Calculated properties

Si(OEt)4 adsorbed on Si(110), with one H on each top Si atom, molecular adsorption, coverage 0.80 nm⁻² | r²SCAN+rVV10 | shortest intermolecular-type (nonbonded) H···H distance, adsorbed species to surface 2.21 angstrom